SrLa2S2F4 (I4/mmm) | DFT (r2SCAN) | electron density of states mass 0.79 m_e | effective density of conduction states at 300 K 1.7e+19 per cm³ | distance to the next conduction band 0.68 eV | hole mass 0.79 m_e | hole density of states mass 3.5 m_e | effective density of valence states at 300 K 1.6e+20 per cm³
La2GeTe (R3m) | r2SCAN+rVV10 | electron density of states mass 0.66 m_e | effective density of conduction states at 300 K 1.3e+19 per cm³ | distance to the next conduction band 1.86 eV | hole mass 0.34 m_e | hole density of states mass 1.3 m_e | effective density of valence states at 300 K 3.7e+19 per cm³
Ho4TiO4Se4 (C2/m) | DFT (r2SCAN) | electron density of states mass 1.3 m_e | effective density of conduction states at 300 K 3.5e+19 per cm³ | distance to the next conduction band 1.19 eV | hole mass 0.61 m_e | hole density of states mass 1.6 m_e | effective density of valence states at 300 K 5e+19 per cm³
NaBiCo2F8 (Cmmm) | r2SCAN+U | electron density of states mass 18 m_e | effective density of conduction states at 300 K 1.9e+21 per cm³ | distance to the next conduction band of its spin 0.09 eV | hole density of states mass 32 m_e | effective density of valence states at 300 K 4.5e+21 per cm³ | distance to the next valence band of its spin 0.11 eV
ZrGeO4 (I41/a) | DFT (r2SCAN) | electron density of states mass 3.9 m_e | effective density of conduction states at 300 K 1.9e+20 per cm³ | distance to the next conduction band 0.35 eV | hole mass 3.3 m_e | hole density of states mass 9.2 m_e | effective density of valence states at 300 K 7e+20 per cm³
2H-AgCoO2 (P63/mmc) | r2SCAN+U | electron density of states mass 2.3 m_e | effective density of conduction states at 300 K 9e+19 per cm³ | distance to the next conduction band 0.72 eV | hole mass 3.5 m_e | hole density of states mass 17 m_e | effective density of valence states at 300 K 1.8e+21 per cm³
CsTl2TmCl6 (R3) | r2SCAN+rVV10 | electron density of states mass 2.9 m_e | effective density of conduction states at 300 K 1.2e+20 per cm³ | distance to the next conduction band 0.28 eV | hole mass 4.6 m_e | hole density of states mass 7.5 m_e | effective density of valence states at 300 K 5.1e+20 per cm³
HfH2Se (R3m) | DFT (r2SCAN) | electron density of states mass 2.1 m_e | effective density of conduction states at 300 K 7.5e+19 per cm³ | distance to the next conduction band 0.00 eV | hole mass 0.59 m_e | hole density of states mass 1.7 m_e | effective density of valence states at 300 K 5.7e+19 per cm³